First-principles data

When NpH3CPO5 (#2) is calculated with r²SCAN+rVV10, the electron m* (∥ c) is 5.1 m_0 and the conduction-band effective mass at 2° to the b direction is 7.7 m_0.
When Sc4AuSnN2 (#187) is calculated with r2SCAN meta-GGA, the unscreened Drude plasma energy is 3.36 eV, the minimum unscreened ħω_p over polarizations is 1.29 eV, the lowest plasmon frequency is 7.01 eV, the −ε′/ε″ (633 nm) is 0.37, the solar absorptance α_s (opaque) is 46 % and the T_lum (film thickness 10 nm) is 40 %.